Cs2SnPbCl6 in P4/mmm; DFT-PBEsol; calculated minimum vertical band gap 1.050 eV